Computed values

Crystal & Space group & Theory & Result \\
\hline
Au3Cu2 & P-3m1 & r2SCAN & average DOS within approximately ±0.4 eV of the Fermi level 0.305 states/eV per atom \\
W₈Ru₆CoNi & Cmmm & SevenNet-l3i5 (machine-learned potential) & transverse elastic wave velocity in the polycrystal 2.154 km/s; elastic Debye temperature θD 295.7 K \\
ordered PtSe₁.₈Te₀.₂ & Cm & r2SCAN+D3(BJ) & V/N 21.3 Å^3/atom \\
Cs₂SiH₆ & P3̄m1 & PBEsol & conduction-band effective mass 0.39 m_e \\